{"formula": "Sc + Ti system (two neutral atoms in free space)", "case": "lowest electronic state found, relative to the separated-atom limit", "xc": "scalar-relativistic ωB97M-V", "remark": "not checked against measurements", "potential energy of interaction with the atoms 0.5 Å apart [eV]": 922.4, "potential energy of interaction with the atoms 0.6 Å apart [eV]": 538.8, "potential energy of interaction with the atoms 0.7 Å apart [eV]": 306.6, "potential energy of interaction with the atoms 0.8 Å apart [eV]": 179.0, "potential energy of interaction with the atoms 0.9 Å apart [eV]": 113.0, "potential energy of interaction with the atoms 1 Å apart [eV]": 72.58}
{"formula": "V + Cs system (two neutral atoms in free space)", "case": "lowest electronic state found, relative to the separated-atom limit", "xc": "scalar-relativistic r2SCAN", "remark": "not checked against measurements; r2SCAN's free V atom has a configuration that isn't the lowest in CCSD(T)", "potential energy of interaction with the atoms 2.8 Å apart [eV]": -0.414}